Simulation summary

compound; symmetry; system; functional; remark; result
Y2Nb16C9; R3m; far pair; DFT-LDA; -; electronic density of states near the Fermi level (within about 0.4 eV) 0.642 states/eV per atom
NiZnAl4; I41/amd; -; DFT (PBEsol); -; frequency of the lowest Γ-point optical mode (negative values denote imaginary frequencies) 143.0 cm-1
Fe3Pt; R-3m; (0001) surface, 5.2 Å film; r2SCAN meta-GGA; -; WF 4.46 eV
chromium ruthenium silicide (CrRu5Si4); P4/mmm, No. 123; V_Ru× center (site 3 of 3), 40-atom supercell; r2SCAN meta-GGA; not the ground state; "average outward displacement of the defect's nearest neighbors -0.020 Å; largest host-atom relaxation distance 0.065 Å"
platinum palladium arsenide (PtPd5As); P4/mmm, No. 123; As_Pd× center (12-fold site), 28-atom host supercell, chemical potentials taken from the elemental phases; DFT (PBEsol); -; formation energy 0.00 eV
Ti4MoSi3; Cmmm; -; r2SCAN meta-GGA; -; "a-axis length 5.640 Å; b 11.63 Å; c-axis length 3.594 Å"
chromium nickel phosphide (CrNiP); Pnma, No. 62; (001)-oriented surface, t_film = 10.0 Å; r2SCAN meta-GGA; not the ground state; magnetization M 1.04 μB per atom
Ag-Zn-Ga compound Ag2Zn3Ga2; C2/m, No. 12; (001)-oriented surface, t_film = 19.6 Å; r2SCAN+SOC; -; electronic density of states near the Fermi level (within about 0.2 eV) 0.297 states/eV per atom
gallium aluminum arsenide (Ga4Al3As7); Imm2, No. 44; V_Ga× center (site 2 of 4), 28-atom host supercell, chemical potentials taken from the elemental phases; r2SCAN meta-GGA; doubtful: it includes the strain energy of another functional's geometry; formation energy 3.95 eV
Rh-Ni-Al compound RhNiAl2; -; (110) film, ca. 12 Å thick, outermost aluminum exchanged for titanium; DFT (PBEsol); doubtful; electronic density of states near the Fermi level (within about 0.2 eV) 0.616 states/eV per atom
1T-NbS2; P-3m1; V substituting for Nb, 1 in 9; HSE06+D3(BJ); -; "electronic density of states near the Fermi level (within about 0.4 eV) 0.342 states/eV per atom; spin polarisation in the vicinity of the Fermi level -1.26 %; maximum local spin moment 2.015 μB"
chromium nitride (Cr3N2); R-3c, No. 167; -; r2SCAN meta-GGA; -; "a-axis length 4.662 Å; c-axis length 14.27 Å; theoretical density 6.828 g cm⁻³; avg. NN distance rNN 1.911 Å; min. internuclear distance 1.911 Å"